| crystal | space group | system | method | remark | result |
|---|---|---|---|---|---|
| amorphous In-Ga-Zn-O (In:Ga:Zn = 3:1:1) | - | In atom (bonded to 7 O; 3.68 Å from the defect) at an O vacancy holding one H (charge -1; as H on metal; the missing O was bonded to 2 In and 2 Zn; nearest metals Ga at 1.6 Å, In at 1.6 Å, Zn at 2.1 Å, Ga at 3.2 Å and Zn at 3.4 Å) | DFT (r2SCAN) | such values missed their lab check, which had only other elements; a learned potential made the glass; it may ionize in a larger cell; metals trap two of the electrons, and in HSE06 such forms are almost never as stable as charge +1; the sign means little, as η is near 1 | indium-115 quadrupolar coupling C_Q -184 MHz; quadrupolar asymmetry parameter η_Q 0.99 |
| amorphous InGaZnO4 | - | In atom (bonded to 5 O at 2.11 to 2.26 Å), pristine, quenched model 7 | HSE06 on r2SCAN geometries | such values missed their lab check, which had only other elements; a learned potential made the glass | indium-115 quadrupolar coupling C_Q -99 MHz |
| bare, unpassivated (001) surface of the C54 polymorph of TiSi2 | - | surface Ti atom (bonded to H and 8 Si; level with the adsorbate-free surface's top heavy atom) beside intact adsorbed trisilylamine, θ = 0.64 nm⁻² | r2SCAN+rVV10 | the thin slab distorts; the surface is metastable, as it has a lower form; at best metastable, as a reacted form is lower; a bond of the surface opens | Ti-H bond distance 2.05 Å; distance from Ti to its nearest bonded Si neighbour 2.56 Å; distance from Ti to its farthest bonded Si neighbor 2.79 Å |
| Cl2 over hydroxylated h-La2O3(0001) (hexagonal, 10.0 OH per nm²) | - | adsorbed without dissociation, 0.83/nm² | r2SCAN+rVV10 | one of several forms of this termination; the surface is metastable, as it has a lower form; at best metastable, as a reacted form is lower in r2SCAN+rVV10; a bond of the surface opens | surface preparation energy (distortion to the adsorption geometry) 0.55 eV; adsorbate deformation energy 0.49 eV; interaction energy of the strained adsorbate and surface in the distortion/interaction analysis -1.91 eV; non-local van der Waals contribution to the adsorption energy -0.18 eV; change in zero-point vibrational energy on adsorption 0.03 eV; highest harmonic wavenumber of the adsorbate 313 cm^-1 |
| gaseous AlF3(NHMe2)⁻ | - | doublet, in loosely held pieces, anion of: (dimethylamine)trifluoroaluminium | ωB97X-D3(BJ) | the ion is at best metastable | ZPE 2.740 eV |
| perovskite-structured SrSnO3 | - | (111) film at 0% biaxial strain, space group Pnma, pseudocubic axes a ≤ b ≤ c, single domain at 0 K and fixed strain | DFT (PBEsol) | not checked against measurements | avg. static dielectric constant κ 17.2; static relative permittivity along the film normal 17.8; static relative permittivity along the a axis 18.0; static relative permittivity along the b axis 16.8; static dielectric constant along c 16.8 |
| HfO2 (polar orthorhombic Pca2₁) doped with Mg on 6.25% of the cation sublattice and charge-balanced by vacancies on 3.12% of O sites | - | (001) film with ε_xx = ε_yy = +2% in the film plane, one quasirandom Hf30Mg2O62 supercell, monodomain, index 1 for the long axis, index 3 for the polarization direction relative to fluorite | DFT-LDA | not checked against measurements | second-order elastic constant C44 77 GPa; second-order elastic constant C55 75 GPa; second-order elastic constant C66 99 GPa |
| zinc-blende GaSb | F-43m | Zn on Ga's site, charge -1, no free-carrier scattering, 1e20 defects/cm³ | PBEsol (partly with r2SCAN force constants) + T-matrix and Boltzmann transport | the same calculation in r2SCAN missed its lab check on dopants that give free carriers; the defect's scattering is probably a little low; the host's gap nearly or wholly closes in this functional | drop in κ_lat at T = 300 K 9.0 %; Δ(1/κ) at 300 K 3.3 m K/kW |
| dissociation of adsorbed HCN into adsorbed CN and H on Al(CH3)-precovered Al/Ni-terminated NiAl(110) (7.5 Al(CH3)/nm²) | - | 0.94 nm² surface supercell | rev-vdW-DF2 | this method missed its lab check on clean surfaces' barriers; an adsorbed state may be short-lived; the barrier may be too high, as the path starts above the reactants' lowest state; the saddle has no imaginary mode on a rigid slab; the layer rearranges into a higher form than its reference, and a lower one may exist | activation energy from the adsorbed reactant 1.98 eV |
| Ir-Al compound IrAl | Pm-3m, #221 | isolated [100] nanowire with a diameter of 1.17 nm, made, 24 atoms per unit cell, composition Al12Ir12 | DFT (r2SCAN) | this method missed its lab check on elements' work functions | workfunction ϕ 4.58 eV |
| TiO2:Y (rutile, 2 Y_Ti + 1 V_O in 8 f.u.) | - | fully strained single-domain (101) epilayer on IrO2, lowest-energy configuration sampled, SG P1, axes as in ideal rutile, at 0 K and constant strain | DFT (PBEsol) | the same calculation in r2SCAN+rVV10 missed its lab check; the rutile cell is partly reconstructed; the cell is polar, so this may be a frozen ferroelectric's response; undoped rutile TiO2 comes out much too soft | avg. static dielectric constant κ 42.9; static relative permittivity along the film normal 50.9; static relative permittivity along the a axis 31.3; static relative permittivity along the b axis 33.6; static dielectric constant along c 63.8 |
| Σ29 (730)[001] symmetric tilt grain boundary in diamond-cubic Si | - | - | hybrid DFT (HSE06) | not checked against measurements | grain boundary energy 0.550 J/m² |
| the gas-phase dissociation Co(CO)2(NO)(PH3)⁺ → Co(CO)(NO)(PH3)⁺ + CO | - | - | ωB97M-V//ωB97X-D3(BJ) | not checked against measurements; far from the other functionals; spin-contaminated | reaction energy for dissociation at 0 K 0.88 eV |
| NbOsTe4 (niobium osmium telluride) | Pmn21, #31 | r2SCAN-optimized geometry with lattice parameters a < b < c | r2SCAN + spin-orbit coupling | without dispersion, so weakly bound layers or chains may lie too far apart | areal ballistic conductance for transport normal to the (111) plane 0.199 ×10¹⁵ S/m² |
| amorphous Y2Si2O7 | - | reaction Y-O + H2O → Y-OH + H-O of one molecule with one Y-O bond, at one 2.31 Å bond picked as typical, with the attacked Y bonded to 7 O, and the leaving O to 1 Si and 2 Y at angles of 87° and 127° to the bond | r2SCAN on r2SCAN+rVV10 geometries | barely checked against measurements; a learned potential made the glass; other bonds change too; probably about 0.2 eV too low, to judge by coupled cluster on molecules; the search is unsure in glasses with a metal; the highest of 2 saddles; the H passes by way of another atom; the attacked bond doesn't fully break | TS energy (relative to the isolated molecule and bare glass) 0.79 eV |
| Cu2O(100) model of the Cu native oxide, with 5.6 bridging OH sites per nm² | - | Mo(C6H6)2 adsorbed, 1.43 nm² surface unit cell | rev-vdW-DF2//r2SCAN+rVV10 | not checked against measurements; a structure isn't fully relaxed | molecular ΔE_ads (negative for binding) -0.72 eV |
| gas-phase cleavage of the parent ion POF⁺ into the fragment ion PO⁺ and atomic F | - | - | ωB97M-V//ωB97X-D3(BJ) | not checked against measurements | reaction energy for dissociation at 0 K 2.05 eV |
| CdTe | F-43m | in tension along [110], other stresses relaxed | DFT (r2SCAN) | - | ΔV/V_0 at 1% tensile strain 0.3 %; ΔV/V_0 at 2.5% tensile strain 0.8 %; ΔV/V_0 at 5% tensile strain 1.4 %; ΔV/V_0 at 7.5% tensile strain 1.8 %; ΔV/V_0 at 10% tensile strain 2.1 %; ΔV/V_0 at 12.5% tensile strain 2.2 % |
| ZrO2 (polar orthorhombic Pca2₁) doped with Bi on 6.25% of the cation sublattice and charge-balanced by vacancies on 1.56% of O sites | - | σ = 0, Zr30Bi2O63 SQS (one configuration), homogeneous P reversal through Pbcm, O anions traversing the metal planes | DFT (PBEsol) | the same calculation in r2SCAN+rVV10 missed its lab check; real films switch at far lower fields | theoretical intrinsic coercivity from the steepest slope of the polarization-reversal path, forward 15.3 MV/cm; homogeneous-switching coercive field from the path's steepest slope, backward 13.6 MV/cm |
| (3-aminopropyl)triethoxysilane adsorbed on β-Si3N4(0001) with 6.0 NH2 and 6.0 NH per nm² | - | adsorbed without dissociation, 0.67/nm² | HSE06-D3//r2SCAN+rVV10 | not checked against measurements | adsorption energy, defined as E(adsorbate/surface) − E(surface) − E(free adsorbate) -1.04 eV |
| ordered Ge0.25Si0.75 | P-4m2, #115 | Mn at an interstitial site, ordered alloy | DFT (r2SCAN) | a lower state may be missing | N_unpaired (q = +2) 5; N_unpaired (q = +1) 4; N_unpaired (q = 0) 3; Mn site-projected magnetic moment inside the PAW augmentation sphere, defect charge +2 3.87 Bohr magnetons; Mn site-projected magnetic moment inside the PAW augmentation sphere, defect charge +1 3.45 Bohr magnetons; Mn site-projected magnetic moment inside the PAW augmentation sphere, defect charge 0 3.06 Bohr magnetons |
| gaseous tetrakis(tert-butoxo)hafnium (Hf(OtBu)4) | - | O atom (bonded to C and Hf; one of 4 alike), isolated gas-phase molecule | r2SCAN+rVV10 | - | O-C bond distance 1.41 Å; O-Hf bond distance 1.92 Å |
| one N atom replacing one O atom in amorphous In-Ga-Zn oxide (In:Ga:Zn atomic ratio 3:2:1) | - | oxygen site, original nearest neighbors: Ga 2.00 Å, In 2.15 Å, In 2.17 Å, In 2.23 Å | DD-PBE0 | a learned potential made the glass; not checked against measurements, and a related check on crystals missed; a single hole may be bound too weakly; one site in one model | effective correlation energy U_eff -0.09 eV |
| gaseous ScCl2(OEt)⁺ | - | doublet, cation of: dichloro(ethoxo)scandium | ωB97X-D3(BJ) | - | ZPE 1.875 eV |
| the reaction acac* + O* → CH3C(O)CHC(CH2)O* + OH* on Ru(10-11) | - | acac: acetylacetonate | harmonic transition-state theory on RPBE//rev-vdW-DF2 | - | log10 of the forward reaction rate per site in s⁻¹ at unit coverages and 200 °C 1.4; log10 of the forward reaction rate per site in s⁻¹ at unit coverages and 300 °C 3.5; log10 of the forward reaction rate per site in s⁻¹ at unit coverages and 400 °C 4.9; log10 of the site-normalized backward rate constant in s⁻¹ at unit coverages, 300 °C 4.1 |
| wurtzite AlN:C,O (2.08% C and 2.08% O on an anion-site basis) | - | Al48CN46O supercell, zero stress | DFT (r2SCAN) | - | ε_⊥(0) relative to c at fixed strain 7.77; clamped static relative permittivity along the c axis 9.63 |
| dissociation of gaseous Si3H8⁺ into SiH(SiH3)2 and H⁺ | - | - | ωB97M-V//ωB97X-D3(BJ) | not checked against measurements | reaction energy for dissociation at 0 K 8.01 eV |
| Si4O5N2 on (001)-oriented Si | - | N atom (bonded to 1 H at 1.05 Å and 3 Si at 1.84 to 1.89 Å; bonded to the added H; 0.1 Å into the amorphous Si4O5N2 from the interface) at interstitial H (charge +1; at the interface) in a stack | HSE06 ΔSCF | atoms' shifts narrowly missed their lab check; one small model of the interface | N 1s BE shift (reference: mean peak position inside the amorphous Si4O5N2, defect absent) 1.67 eV |
| OH-terminated amorphous HfO2 (6.7 OH nm⁻²) | - | reaction O-H* + Hf(NMe2)4 → O-Hf(NMe2)3* + HNMe2 (Hf(NMe2)4 = tetrakis(dimethylamido)hafnium) at a full inhibitor layer of (dimethylamino)trimethylsilane (bound by SiMe3(NMe2) + H* → SiC3H9* + C2H7N; 2.5 per nm²), 1.19 nm² surface unit cell | HSE06-D3(BJ)//r2SCAN+rVV10 | not checked against measurements; one patch of a glass that a learned potential made; the top may be a constrained point on the way into the layer | saddle-point energy relative to the isolated reactants 0.70 eV; barrier height measured from the adsorbed state 1.76 eV; change in transition-state energy on inhibition, inhibited minus uninhibited, most favourable site on each surface 2.75 eV |
| dissociation of SiF2I* into SiF2* and I* on Si-terminated hexagonal MoSi2(10-11) | - | - | harmonic transition-state theory on r2SCAN+rVV10//rev-vdW-DF2 | the same calculation in rev-vdW-DF2 missed its lab check on barriers; the surface itself rearranges | base-10 logarithm of the forward reaction rate constant in s⁻¹ at 200 °C 9.4; base-10 logarithm of the forward reaction rate constant in s⁻¹ at 300 °C 10.0; base-10 logarithm of the forward reaction rate constant in s⁻¹ at 400 °C 10.3; log10 of the site-normalized backward rate constant in s⁻¹ at unit coverages, 300 °C 4.0 |
| diamond-cubic Ge | Fd-3m, #227 | S at a substitutional site, experimental lattice constant, charge state +2, T_d symmetry | DFT (r2SCAN) | - | mean S–Ge distance over 4 neighbors of the defect S atom in a 64-site cell with one k-point 2.522 Å; total magnetic moment (spin contribution) 0 Bohr magnetons |
| La-doped HfO2/SiO2 dielectric stack on the (001) surface of silicon | - | O atom (bonded to 2 Si at 1.62 to 1.65 Å with an angle of 123°; 2.2 Å into the amorphous SiO2 from the Si/SiO2 interface at the channel's lower face) in a stack | HSE06 ΔSCF | atoms' shifts narrowly missed their lab check; one small model of the interface | O 1s XPS chemical shift referenced to the mean line in the interior of the amorphous SiO2 above the channel -0.53 eV |